First-principles data

## Ta$_2$Pt$_3$S$_2$Se$_8$ (space group P-1), Bi$_{Ta}$, 1-in-4 replacement
r²SCAN+rVV10 results
average DOS within approximately ±0.4 eV of the Fermi level: 0.188 states/eV per atom

## Ta3Mo2 (space group I4/mmm), Mn substituting for Mo, 1 in 10
HSE12 results
average DOS within approximately ±0.4 eV of the Fermi level: 0.669 states/eV per atom

## LaY2AlC (space group P4/mmm)
HSE06 hybrid DFT results
average DOS within approximately ±0.4 eV of the Fermi level: 0.312 states/eV per atom

## Ta$_3$NbC$_4$ (space group R-3m), N$_{C}$ (site 4 of 5), doped with 12.5% nitrogen
r²SCAN+SOC results
average DOS within approximately ±0.4 eV of the Fermi level: 0.323 states/eV per atom

## CoPdAs$_6$ (space group C2/m)
HSE06 hybrid DFT results
average DOS within approximately ±0.4 eV of the Fermi level: 0.324 states/eV per atom

## Ta$_2$CrFe (space group Fm-3m), Va$_{Cr}$ (q = 0), supercell of 32 atoms
r2SCAN meta-GGA results
average DOS within approximately ±0.4 eV of the Fermi level: 0.529 states/eV per atom

## ScTi$_7$Ni$_4$ (space group Cm), small pair separation
r²SCAN+rVV10 results
average DOS within approximately ±0.4 eV of the Fermi level: 1.121 states/eV per atom
pair binding energy (negative = bound): -0.270 eV

## PdNF (space group P-1)
WC results
average DOS within approximately ±0.4 eV of the Fermi level: 0.311 states/eV per atom